Simulation summary

monoclinic Nb2Si2Ta3V in C2, #5 by DFT-PBE → E_form -0.4 eV/atom
rhombohedral Eu2InN in R-3m, #166 by DFT-r2SCAN → E_form -0.8 eV/atom
tetragonal Ba2BiF in P4/nmm, #129 by DFT-r2SCAN → E_form -2.3 eV/atom
tetragonal HgK2Te4 in I-42d, #122 by DFT-r2SCAN → E_form -0.6 eV/atom